Calculated properties

Calculations on Na2CdSnS4 (I-4) with HSE06 yield a computed direct gap E<sub>g</sub>^dir of 3.02 eV and a computed E<sub>g</sub> (with SOC) of 3.02 eV. Calculations on rhombohedral GaAlAsP (R3m) with HSE06 yield a computed direct gap E<sub>g</sub>^dir of 2.15 eV and a computed E<sub>g</sub> (with SOC) of 2.00 eV. With HSE06, we obtain for tetragonal Ba<sub>2</sub>CuScO<sub>4</sub> (P4/mmm) a computed direct gap E<sub>g</sub>^dir of 3.54 eV and a computed E<sub>g</sub> (with SOC) of 3.41 eV. Calculations on Sb2OSe2 (C2/m) with HSE06+D3 yield a computed direct gap E<sub>g</sub>^dir of 1.31 eV, a computed E<sub>g</sub> (with SOC) of 1.19 eV, a ρ<sub>calc</sub> of 6.26 g cm⁻³ and a formation energy with respect to competing phases of 8 meV per atom. With HSE06, we obtain for orthorhombic Ca<sub>5</sub>Sn<sub>2</sub>As<sub>6</sub> (Pbam) a computed direct gap E<sub>g</sub>^dir of 0.90 eV and a computed E<sub>g</sub> (with SOC) of 0.80 eV. Calculations on monoclinic Cu<sub>2</sub>MgSiTeSe<sub>3</sub> (Cm) with HSE06 yield a computed direct gap E<sub>g</sub>^dir of 1.81 eV, a computed E<sub>g</sub> (with SOC) of 1.73 eV, a ρ<sub>calc</sub> of 4.78 g cm⁻³ and a formation energy with respect to competing phases of 23 meV per atom. Calculations on monoclinic LaCuSe<sub>2</sub> (P2<sub>1</sub>/c) with HSE06 yield a computed direct gap E<sub>g</sub>^dir of 1.70 eV and a computed E<sub>g</sub> (with SOC) of 1.63 eV. With HSE06, we obtain for trigonal Sc<sub>2</sub>TeO<sub>6</sub> (P321) a computed direct gap E<sub>g</sub>^dir of 5.09 eV.